DFT results

formula; symmetry; system; theory; remark; result
sapphire (Al2O3); -; Ca at the Al position next to an interstitial H atom, charge +1, spin 1/2, about C1 symmetry, nucleus: O with 3 Al at 1.85 to 1.94 Å, 1 Ca at 2.08 Å and 1 O at 2.10 Å, 2.1 Å from the atom with the most spin; DFT-HSE06; -; "isotropic hyperfine interaction with the oxygen-17 nucleus -80.8 MHz; axial component of the ¹⁷O hyperfine tensor, (A∥ − A_iso)/2 -63.6 MHz; ¹⁷O quadrupolar coupling constant C_Q -5.58 MHz; asymmetry parameter η 0.26; spin-up minus spin-down electron count in the atom's Voronoi cell 0.375 electrons; s contribution to the site's PAW-sphere spin magnetisation 0.012 electrons"
monoclinic ZrO2; P21/c; Cl on O's site next to a vacancy of O, charge +2, spin 1/2, on the O site with 3 Zr at a mean 2.09 Å and the O site with 3 Zr at a mean 2.09 Å, about C1 symmetry, nucleus: O with 4 Zr at 2.08 to 2.33 Å, 5.63 Å from the atom with the most spin; PBEsol on HSE06 geometries; -; "isotropic hyperfine interaction with the oxygen-17 nucleus -8.14 MHz; axial component of the ¹⁷O hyperfine tensor, (A∥ − A_iso)/2 -1.23 MHz; ¹⁷O quadrupolar coupling constant C_Q 0.84 MHz; spin-up minus spin-down electron count in the atom's Voronoi cell 0.009 electrons"
m-HfO2; -; Al at the Hf position next to Si at the Hf position, charge 0, spin 1/2, about C1 symmetry, nucleus: O with 1 Si at 1.66 Å and 2 Hf at 2.19 to 2.71 Å, 2.13 Å from the atom with the most spin; DD-PBE0 on HSE06 geometries; a lower, rearranged state exists; "isotropic hyperfine interaction with the oxygen-17 nucleus -66.7 MHz; axial component of the ¹⁷O hyperfine tensor, (A∥ − A_iso)/2 -60.4 MHz; ¹⁷O quadrupolar coupling constant C_Q 5.74 MHz; spin-up minus spin-down electron count in the atom's Voronoi cell 0.360 electrons"